Simulation summary

amorphous In-Zn oxide (In:Zn = 1:1), In atom (bonded to 5 O and 1 H; to 6 O without the defect; 2.10 Å from the defect) at an O vacancy holding two H (charge 0; as two H on metals; the missing O was bonded to 2 In and 1 Zn; nearest metals Zn at 1.9 Å, In at 2.0 Å, In at 2.1 Å, In at 3.1 Å and In at 3.4 Å); r²SCAN (remark: such values missed their lab check, which had only other elements; a learned potential made the glass; includes a lasting rearrangement of the glass; the sign means little, as η is near 1); QCC C_Q for In-115: -314 MHz; electric-field-gradient (EFG) asymmetry η: 0.93
(011) twin boundary in C54 TiSi₂ decorated with F interstitials, solute coverage 0.88 nm⁻², axes a < b < c; r²SCAN (remark: not checked against measurements); segregation energy relative to the equivalent site in bulk TiSi₂ (negative if bound), most stable site: -1.11 eV
amorphous InGaZnO4, In atom (neighbours O at 2.04, 2.11 and 2.12 Å; H at 1.71 Å; nearest metal In at 3.23 Å; 1.71 Å from the defect) at an O vacancy holding one H (charge -1; as H on metal; the missing O was bonded to 3 In and 1 Zn; nearest metals Zn at 1.6 Å, In at 1.9 Å, In at 2.4 Å, In at 2.4 Å and Ga at 3.5 Å); LAK ΔSCF on r²SCAN geometries (remark: not checked against measurements; a learned potential made the glass; metals trap two of the electrons, and in HSE06 such forms are almost never as stable as charge +1; without the cell's charged background, about 0.2 eV higher per unit of positive charge); In 3d core-level binding energy shift relative to the In average in the defect-free film: 0.11 eV
amorphous Si₃N₄ film surface with NH₂ and NH site densities of 4.3 and 4.3 nm⁻², respectively, reaction N-H* + MoCl5 → N-MoCl4* + HCl at a full inhibitor layer of acetic acid (bound by AcOH + NH2* → C2H3O2* + NH3; 4.3 per nm²), less one molecule per cell,, 1.16 nm² of surface per supercell; optB88-vdW//r²SCAN+rVV10 (remark: not checked against measurements; a higher saddle may lie on the way; from a constrained structure, not a true saddle; its edge-sharing tetrahedra may be unusually reactive; one patch of a glass that a learned potential made; the slab has a lower form); apparent activation energy relative to the separated reactants: -0.92 eV; Ea from the adsorbed state: 0.48 eV; change in transition-state energy on inhibition, inhibited minus uninhibited, most favourable site on each surface: 0.10 eV